Simulation summary

At the PET-OMat-S (machine-learned potential) level, Na2ThAs2 in P-3m1 shows a compression modulus of 42 GPa.